DFT results

hexagonal YIr₂ (P6₃/mmc, hexagonal) by r2SCAN meta-GGA → mean Bader basin volume V_Bader of Y 13.9 Å³, mean Bader basin volume V_Bader of Ir 19.8 Å³
trigonal Rb₃PbSn₂Cl₉ (P-3m1, trigonal) by r²SCAN+rVV10 → mean Bader basin volume V_Bader of Rb 33.0 Å³, mean Bader basin volume V_Bader of Pb 23.4 Å³, mean Bader basin volume V_Bader of Sn 20.5 Å³, mean Bader basin volume V_Bader of Cl 36.6 Å³
Ag4Zn2Al (Cmmm) by r2SCAN meta-GGA → mean Bader basin volume V_Bader of Ag 20.1 Å³, mean Bader basin volume V_Bader of Zn 13.8 Å³, mean Bader basin volume V_Bader of Al 11.0 Å³
Sr2ZnReO6 (P21/c) by r2SCAN meta-GGA → mean Bader basin volume V_Bader of Sr 15.7 Å³, mean Bader basin volume V_Bader of Zn 8.3 Å³, mean Bader basin volume V_Bader of Re 9.1 Å³, mean Bader basin volume V_Bader of O 12.5 Å³
tetragonal MoNi₆Cu (P4/mmm, tetragonal) by r2SCAN meta-GGA → mean Bader basin volume V_Bader of Mo 12.5 Å³, mean Bader basin volume V_Bader of Ni 10.9 Å³, mean Bader basin volume V_Bader of Cu 10.8 Å³
monoclinic Y₂MgCu₂ (C2/c, monoclinic) by r2SCAN meta-GGA → mean Bader basin volume V_Bader of Y 18.7 Å³, mean Bader basin volume V_Bader of Mg 11.1 Å³, mean Bader basin volume V_Bader of Cu 29.4 Å³
orthorhombic TiNiB₃ (Cmcm, orthorhombic) by r2SCAN meta-GGA → mean Bader basin volume V_Bader of Ti 8.0 Å³, mean Bader basin volume V_Bader of Ni 9.7 Å³, mean Bader basin volume V_Bader of B 7.9 Å³
orthorhombic Sc₃PtC₄ (Immm, orthorhombic) by r2SCAN meta-GGA → mean Bader basin volume V_Bader of Sc 9.6 Å³, mean Bader basin volume V_Bader of Pt 17.5 Å³, mean Bader basin volume V_Bader of C 12.0 Å³
tetragonal ordered ZnSn₀.₅Ge₀.₅As₂ (I-4, tetragonal) by r2SCAN meta-GGA → mean Bader basin volume V_Bader of Zn 16.1 Å³, mean Bader basin volume V_Bader of Sn 24.5 Å³, mean Bader basin volume V_Bader of Ge 19.5 Å³, mean Bader basin volume V_Bader of As 28.7 Å³
orthorhombic NaYUS₄ (Imma, orthorhombic) by r²SCAN+rVV10 → mean Bader basin volume V_Bader of Na 10.4 Å³, mean Bader basin volume V_Bader of Y 14.6 Å³, mean Bader basin volume V_Bader of U 20.0 Å³, mean Bader basin volume V_Bader of S 35.4 Å³
Tl2PbSnCl6 (P21/c) by r²SCAN+rVV10 → mean Bader basin volume V_Bader of Tl 31.0 Å³, mean Bader basin volume V_Bader of Pb 23.7 Å³, mean Bader basin volume V_Bader of Sn 21.6 Å³, mean Bader basin volume V_Bader of Cl 32.4 Å³
monoclinic Li₃PaSn₂Se₆ (C2/m, monoclinic) by r2SCAN meta-GGA → mean Bader basin volume V_Bader of Li 4.3 Å³, mean Bader basin volume V_Bader of Pa 20.1 Å³, mean Bader basin volume V_Bader of Sn 22.9 Å³, mean Bader basin volume V_Bader of Se 35.6 Å³
Nb4FeGe3 (I4/mcm) by r2SCAN meta-GGA → mean Bader basin volume V_Bader of Nb 15.2 Å³, mean Bader basin volume V_Bader of Fe 12.7 Å³, mean Bader basin volume V_Bader of Ge 17.8 Å³
MoCrNiIr (Pmmm) by r2SCAN meta-GGA → mean Bader basin volume V_Bader of Mo 13.3 Å³, mean Bader basin volume V_Bader of Cr 9.8 Å³, mean Bader basin volume V_Bader of Ni 11.4 Å³, mean Bader basin volume V_Bader of Ir 17.9 Å³
Na2YSbTe4 (P2/m) by r²SCAN+rVV10 → mean Bader basin volume V_Bader of Na 10.2 Å³, mean Bader basin volume V_Bader of Y 16.5 Å³, mean Bader basin volume V_Bader of Sb 24.7 Å³, mean Bader basin volume V_Bader of Te 47.0 Å³
RhIr2 (P-3m1) by r2SCAN meta-GGA → mean Bader basin volume V_Bader of Rh 13.3 Å³, mean Bader basin volume V_Bader of Ir 14.4 Å³
monoclinic C₁₅H₂₀Cl₂NRh (P2₁/m, monoclinic) by r²SCAN+rVV10 → mean Bader basin volume V_Bader of N 11.8 Å³, mean Bader basin volume V_Bader of H 6.4 Å³, mean Bader basin volume V_Bader of Rh 14.5 Å³, mean Bader basin volume V_Bader of C 9.8 Å³, mean Bader basin volume V_Bader of Cl 31.9 Å³
triclinic C₂₈H₂₆N₄NiO₁₀ (P-1, triclinic) by r²SCAN+rVV10 → mean Bader basin volume V_Bader of N 14.9 Å³, mean Bader basin volume V_Bader of H 4.9 Å³, mean Bader basin volume V_Bader of Ni 8.8 Å³, mean Bader basin volume V_Bader of C 9.7 Å³, mean Bader basin volume V_Bader of O 17.0 Å³
orthorhombic Y₆RhIr₅ (Cmmm, orthorhombic) by r2SCAN meta-GGA → mean Bader basin volume V_Bader of Y 13.8 Å³, mean Bader basin volume V_Bader of Rh 23.8 Å³, mean Bader basin volume V_Bader of Ir 26.6 Å³
orthorhombic LaY₂RhAl₃Si₂ (Amm2, orthorhombic) by r2SCAN meta-GGA → mean Bader basin volume V_Bader of La 21.5 Å³, mean Bader basin volume V_Bader of Y 15.8 Å³, mean Bader basin volume V_Bader of Rh 31.4 Å³, mean Bader basin volume V_Bader of Al 12.9 Å³, mean Bader basin volume V_Bader of Si 29.7 Å³
ZrCuIn (P-62m) by r2SCAN meta-GGA → mean Bader basin volume V_Bader of Zr 16.1 Å³, mean Bader basin volume V_Bader of Cu 17.9 Å³, mean Bader basin volume V_Bader of In 21.2 Å³
AlTi4S8 (R-3m) by r2SCAN meta-GGA → mean Bader basin volume V_Bader of Al 5.1 Å³, mean Bader basin volume V_Bader of Ti 9.1 Å³, mean Bader basin volume V_Bader of S 24.7 Å³
monoclinic Hf₂Zr₈Ti (C2/m, monoclinic) by r2SCAN meta-GGA → mean Bader basin volume V_Bader of Hf 23.3 Å³, mean Bader basin volume V_Bader of Zr 23.1 Å³, mean Bader basin volume V_Bader of Ti 18.6 Å³
orthorhombic ordered Sr₀.₅Ca₀.₅PdSn₂ (Amm2, orthorhombic) by r2SCAN meta-GGA → mean Bader basin volume V_Bader of Sr 19.3 Å³, mean Bader basin volume V_Bader of Ca 15.2 Å³, mean Bader basin volume V_Bader of Pd 23.4 Å³, mean Bader basin volume V_Bader of Sn 28.2 Å³
Fr3PuF7 (Cm) by r²SCAN+U → mean Bader basin volume V_Bader of Fr 41.4 Å³, mean Bader basin volume V_Bader of Pu 15.8 Å³, mean Bader basin volume V_Bader of F 17.3 Å³
rhombohedral Na₃Np₃PuS₈ (R-3m, rhombohedral) by r2SCAN meta-GGA → mean Bader basin volume V_Bader of Na 9.7 Å³, mean Bader basin volume V_Bader of Np 20.7 Å³, mean Bader basin volume V_Bader of Pu 19.5 Å³, mean Bader basin volume V_Bader of S 33.3 Å³
monoclinic RbLiPuBr₅ (C2/c, monoclinic) by r²SCAN+U → mean Bader basin volume V_Bader of Rb 30.7 Å³, mean Bader basin volume V_Bader of Li 4.0 Å³, mean Bader basin volume V_Bader of Pu 21.6 Å³, mean Bader basin volume V_Bader of Br 45.0 Å³
orthorhombic WCoIr₂ (Amm2, orthorhombic) by r2SCAN meta-GGA → mean Bader basin volume V_Bader of W 12.5 Å³, mean Bader basin volume V_Bader of Co 10.5 Å³, mean Bader basin volume V_Bader of Ir 15.9 Å³
MgIr5Ga4 (P4/mmm) by r2SCAN meta-GGA → mean Bader basin volume V_Bader of Mg 4.8 Å³, mean Bader basin volume V_Bader of Ir 19.2 Å³, mean Bader basin volume V_Bader of Ga 9.7 Å³
karrooite (MgTi₂O₅) by r2SCAN meta-GGA → mean Bader basin volume V_Bader of Mg 4.7 Å³, mean Bader basin volume V_Bader of Ti 7.0 Å³, mean Bader basin volume V_Bader of O 14.4 Å³
rhombohedral PbSiF₆ (R-3m, rhombohedral) by r2SCAN meta-GGA → mean Bader basin volume V_Bader of Pb 19.4 Å³, mean Bader basin volume V_Bader of Si 2.3 Å³, mean Bader basin volume V_Bader of F 12.5 Å³
monoclinic Nb₄CoRu₅ (C2/m, monoclinic) by r2SCAN meta-GGA → mean Bader basin volume V_Bader of Nb 12.8 Å³, mean Bader basin volume V_Bader of Co 13.2 Å³, mean Bader basin volume V_Bader of Ru 17.5 Å³